An As atom (bonded to 3 H, and to Ga of the surface) of intact adsorbed AsH3 on clean (10-10) surface of GaN (coverage = 1.01/nm2) was studied in r2SCAN on r2SCAN+rVV10 geometries, where its ground-state QTAIM charge of As equals 0.71 e, its Bader atomic charge q(As) in the core-hole final state, hole charge counted equals 0.48 e and its Bader electrons gained by the adsorbate upon core-hole creation (overestimates the charge transfer) equals 0.32.

As_Al at the ISF on the (111) plane in AlN [F-43m, cubic] (net charge 0 e) was studied in r2SCAN (VASP), where its Bader charge of As at the site nearest the fault plane equals 1.3 e, its closest arsenic–nitrogen contact at the position nearest the plane of the fault equals 1.970 Å, its As off-site displacement (site nearest the fault plane) equals 0.08 Å, its Bader charge of As far from the fault equals 1.2 e, its shortest nearest-neighbour distance d(As–N) at a site remote from the fault equals 2.021 Å and its distance of the As atom from its ideal site in the bulk-like region far from the fault equals 0.36 Å.